When the (100) face of Hg2ZnS3 [Cmc2_1, orthorhombic] (12.1 Å film) is calculated with Stillinger-Weber (force field), the E_surf is 0.69 J/m2.

When Y2TiMnGa2B [Cm, monoclinic] is calculated with DFT-PBEsol, the bulk elastic modulus is 96 GPa.

When Hg substituting for Bi in Bi2Si3O9 [P63/m] (1 in 4) is calculated with DFT-PBEsol, the ΔE_sub is 4.58 eV.

We ran SCAN+rVV10 on Mn-site Au in KMnCO3F [P-6c2, hexagonal] (1 in 6) (remark: not the ground state) and found that its theoretical HOMO-LUMO energy gap ΔE_HL is 0.753 eV.

When the (001) face of Rh2AsSb [P2_1/c, monoclinic] (11.5 Å film) is calculated with DFT-r2SCAN, the ⟨d_NN⟩ is 2.469 Å, the slab thickness d between the centres of the outermost atoms is 11.18 Å and the minimum distance between any two atoms is 2.319 Å.

We ran DFT-r2SCAN on Hf-site Ti (15-fold site) in Hf2Ni12P7 [P-6, hexagonal] (1 in 4) and found that its lattice parameter along the a axis is 8.926 Å, its c-axis lattice parameter is 3.531 Å, its average distance from the impurity site to the 15 nearest atoms is 2.844 Å and its per-atom volume change ΔV/V_0 is -0.593 %.

We ran DFT (LDA) on the (010) face of ZnGaNO [Pmc2_1, orthorhombic] (11.2 Å film) and found that its ionization potential (IP) is 6.06 eV.

We ran HSE06+D3 on a 2D slab of PdSnS4 [P2/m, monoclinic] (1 layer) and found that its ⟨d_NN⟩ is 2.411 Å, its z_max − z_min of the atomic positions is 2.799 Å, its lattice parameter along the a axis is 3.574 Å and its lattice constant b is 6.145 Å.

We ran DFT-r2SCAN on the (001) face of Hf3NiGe2 [Pnma, orthorhombic] (10.2 Å film) and found that its theoretical E_gap is 0.00 eV.

When S-site As (next to 2 Mo and 1 W) in WMo3S4Se4 [Imm2, orthorhombic] (12.5% As) is calculated with r2SCAN+rVV10, the lattice parameter along the a axis is 3.254 Å, the lattice constant b is 25.51 Å, the c-axis lattice parameter is 5.630 Å, the average distance from the impurity site to the 3 nearest atoms is 2.535 Å and the per-atom volume change ΔV/V_0 is -0.071 %.

When the neutral Sc vacancy (site 4 of 5) in Sc12GaAl3 [P4/mmm, tetragonal] (32-atom cell) is calculated with r2SCAN+SOC, the density of electronic states g(E) within roughly 0.4 eV on either side of the Fermi level is 1.228 states/eV per atom.

We ran DFT-PBEsol on NbW2Mo4 [Fmmm, orthorhombic] and found that its V/N is 15.7 Å³/atom.